Relaxed structures from a DFT study of the aqueous equilibrium [Ga(C2H3O2)2(H2O)4]⁺ + C2H3O2⁻ ⇌ [Ga(C2H3O2)3(H2O)3] + H2O; ligand, in any protonation state: acetate

They can include metastable forms and fragments. Learned potentials proposed many of the starting structures.

A dissolved species (6 C, 1 Ga, 15 H and 9 O atoms, singlet), relaxed in B3LYP-D4 in a continuum of water:
31
pbc="F F F"
Ga -0.23 -0.064 -0.351
O 0.89 0.315 1.221
C 1.299 1.442 1.693
C 2.149 1.356 2.934
O 1.02 2.551 1.184
H 2.531 2.342 3.224
H 1.541 0.94 3.753
H 2.985 0.661 2.763
O -1.874 -0.049 0.749
C -2.459 -0.993 1.401
C -3.714 -0.597 2.134
O -2.038 -2.172 1.445
H -3.469 0.183 2.872
H -4.169 -1.458 2.64
H -4.43 -0.159 1.421
O 1.388 -0.028 -1.477
C 1.556 -0.277 -2.73
C 2.972 -0.161 -3.232
O 0.626 -0.595 -3.506
H 3.341 0.859 -3.039
H 3.035 -0.384 -4.303
H 3.614 -0.853 -2.665
O -0.519 1.904 -0.747
O -1.401 -0.473 -1.966
O 0.069 -2.04 0.015
H 0.043 2.355 -0.028
H -1.438 2.191 -0.612
H -0.728 -0.604 -2.719
H -1.906 -1.299 -1.877
H -0.737 -2.295 0.584
H 0.052 -2.598 -0.78

A dissolved species (6 C, 1 Ga, 13 H and 8 O atoms, singlet), relaxed in B3LYP-D4 in a continuum of water:
28
pbc="F F F"
Ga 0.309 -0.097 0.166
O -0.805 -1.165 -1.004
C -0.755 -1.349 -2.285
C -1.806 -2.27 -2.841
O 0.094 -0.814 -3.028
H -1.693 -2.39 -3.925
H -2.803 -1.862 -2.61
H -1.73 -3.249 -2.343
O -0.602 1.611 0.165
C -1.516 2.085 0.951
C -1.967 3.486 0.637
O -2.003 1.449 1.908
H -2.348 3.522 -0.395
H -1.101 4.164 0.689
H -2.744 3.818 1.336
O 1.737 -1.547 0.561
C 2.345 -0.746 1.345
C 3.567 -1.156 2.097
O 1.832 0.413 1.476
H 3.24 -1.577 3.062
H 4.118 -1.931 1.55
H 4.205 -0.287 2.3
O -0.765 -0.781 1.749
O 1.462 0.564 -1.369
H -1.375 0.003 1.964
H 1.402 1.524 -1.507
H -1.336 -1.536 1.526
H 1.039 0.117 -2.178

A dissolved species (6 C, 1 Ga, 11 H and 7 O atoms, singlet), relaxed in B3LYP-D4 in a continuum of water:
25
pbc="F F F"
Ga -0.189 -0.163 0.273
O -1.238 -1.947 0.697
C -2.207 -1.489 0.021
C -3.492 -2.223 -0.157
O -2.034 -0.325 -0.494
H -4.241 -1.76 0.507
H -3.848 -2.114 -1.19
H -3.38 -3.281 0.11
O 0.856 -1.12 -1.257
C 1.813 -1.324 -0.446
C 3.049 -2.063 -0.83
O 1.646 -0.879 0.744
H 3.176 -2.074 -1.919
H 3.925 -1.623 -0.335
H 2.944 -3.101 -0.472
O 0.242 1.575 -0.433
C 0.383 2.703 0.191
C 0.807 3.861 -0.67
O 0.19 2.841 1.416
H 1.787 3.635 -1.117
H 0.09 3.982 -1.496
H 0.867 4.787 -0.085
O -0.639 0.53 2.079
H -0.31 1.496 2.047
H -0.198 0.075 2.816

A dissolved species (6 C, 1 Ga, 15 H and 9 O atoms, singlet), relaxed in B3LYP-D4 in a continuum of water:
31
pbc="F F F"
Ga 0.266 -0.622 -0.369
O -0.771 0.837 -1.193
C -1.864 0.807 -1.875
C -2.416 2.149 -2.278
O -2.453 -0.251 -2.197
H -2.6 2.75 -1.374
H -1.664 2.685 -2.878
H -3.344 2.042 -2.852
O -0.953 -0.613 1.174
C -0.931 -1.31 2.258
C -2.041 -1.027 3.236
O -0.059 -2.172 2.511
H -2.014 0.038 3.515
H -1.951 -1.651 4.133
H -3.01 -1.212 2.746
O 1.414 0.699 0.531
C 2.551 1.192 0.179
C 3.167 2.165 1.15
O 3.135 0.899 -0.89
H 3.343 1.652 2.109
H 2.46 2.986 1.344
H 4.112 2.567 0.765
O 1.41 -2.106 0.425
O 1.504 -0.727 -1.985
O -0.908 -2.044 -1.244
H 0.94 -2.294 1.309
H 1.098 -0.372 -2.793
H -0.455 -2.561 -1.931
H 2.255 -0.088 -1.726
H 1.399 -2.932 -0.086
H -1.62 -1.486 -1.711

A dissolved species with 12 outer waters (6 C, 1 Ga, 39 H and 21 O atoms, singlet), relaxed in B3LYP-D4 in a continuum of water:
67
pbc="F F F"
Ga 0.225 0.721 0.556
O 1.405 1.563 1.927
C 1.792 2.792 2.054
C 2.767 3.057 3.171
O 1.41 3.716 1.307
H 2.948 4.132 3.29
H 2.388 2.628 4.11
H 3.717 2.549 2.939
O -1.379 0.906 1.709
C -2.044 0.02 2.36
C -3.413 0.441 2.828
O -1.615 -1.135 2.593
H -3.364 1.438 3.291
H -3.838 -0.287 3.528
H -4.066 0.521 1.943
O 1.822 0.61 -0.659
C 1.851 0.669 -1.946
C 3.207 0.836 -2.576
O 0.824 0.569 -2.658
H 3.79 1.593 -2.034
H 3.117 1.101 -3.636
H 3.746 -0.122 -2.489
O -0.219 2.485 -0.274
O -0.926 -0.124 -0.876
O 0.679 -1.028 1.375
H 0.34 3.143 0.241
H -1.179 2.769 -0.197
H -0.418 0.098 -1.712
H -1.024 -1.132 -0.88
H -0.135 -1.285 1.898
H 0.917 -1.788 0.759
O -0.677 2.642 -3.787
H -0.605 2.549 -4.749
H -0.118 1.922 -3.422
O -3.515 -2.214 -2.728
H -3.628 -1.29 -2.386
H -3.3 -2.112 -3.667
O -2.108 -3.605 1.328
H -2.063 -2.764 1.827
H -1.272 -4.073 1.561
O 4.132 -0.309 0.579
H 3.874 -0.405 1.522
H 3.347 0.118 0.168
O 3.822 -2.555 -0.948
H 4.017 -1.789 -0.348
H 4.423 -3.262 -0.668
O -1.319 -2.695 -1.125
H -2.09 -2.642 -1.741
H -1.671 -3.059 -0.272
O -3.646 0.23 -1.501
H -3.643 1.043 -2.05
H -2.725 0.185 -1.167
O 1.283 -3.049 -0.175
H 0.607 -3.002 -0.877
H 2.184 -2.918 -0.571
O 3.057 -0.324 3.193
H 2.4 0.313 2.831
H 2.569 -1.159 3.248
O -2.748 3.25 -0.18
H -3.016 3.095 -1.119
H -3.233 2.586 0.333
O -3.222 2.657 -2.814
H -3.786 3.185 -3.399
H -2.319 2.651 -3.226
O 0.386 -4.743 1.791
H 0.464 -5.675 1.536
H 0.813 -4.236 1.061

A dissolved species with 12 outer waters (6 C, 1 Ga, 37 H and 20 O atoms, singlet), relaxed in B3LYP-D4 in a continuum of water:
64
pbc="F F F"
Ga -1.331 0.172 1.484
O -2.24 -0.582 -0.075
C -1.762 -0.856 -1.249
C -2.613 -1.756 -2.1
O -0.674 -0.406 -1.659
H -2.125 -1.971 -3.058
H -3.585 -1.269 -2.277
H -2.812 -2.691 -1.554
O -2.414 1.736 1.834
C -3.581 1.855 2.382
C -4.151 3.248 2.375
O -4.213 0.901 2.881
H -4.307 3.563 1.331
H -3.426 3.946 2.822
H -5.102 3.29 2.92
O 0.177 -1.285 1.679
C 0.644 -0.676 2.695
C 1.869 -1.145 3.404
O 0.028 0.386 3.046
H 2.735 -0.67 2.913
H 1.854 -0.832 4.455
H 1.976 -2.233 3.315
O -2.432 -0.985 2.699
O -0.168 1.267 0.298
H -3.236 -0.418 2.894
H 0.78 1.469 0.592
H -2.779 -1.831 2.293
H -0.129 0.752 -0.554
O 1.416 -2.013 -2.474
H 0.579 -1.513 -2.37
H 1.472 -2.303 -3.417
O 2.326 3.892 -0.836
H 2.343 3.225 -0.105
H 1.683 4.56 -0.554
O 1.835 -2.58 -5.129
H 2.581 -1.938 -5.233
H 2.219 -3.45 -5.316
O -3.655 -3.106 1.628
H -4.273 -2.485 1.177
H -3.165 -3.533 0.907
O 2.269 1.866 0.983
H 2.862 1.097 0.765
H 2.303 2.026 1.955
O 3.773 -0.192 0.114
H 3.689 -0.004 -0.85
H 3.262 -1.03 0.219
O 1.949 2.316 3.694
H 1.159 1.737 3.653
H 1.602 3.208 3.848
O 3.184 0.102 -2.611
H 2.564 -0.664 -2.528
H 2.583 0.885 -2.685
O 3.842 -0.693 -5.165
H 3.667 -0.31 -4.269
H 3.677 0.031 -5.788
O 2.209 -2.503 0.151
H 1.939 -2.45 -0.791
H 1.433 -2.175 0.652
O -4.953 -0.895 0.52
H -5.028 -0.341 1.316
H -4.037 -0.719 0.212
O 1.436 2.222 -2.815
H 1.697 2.87 -2.114
H 0.576 1.876 -2.529
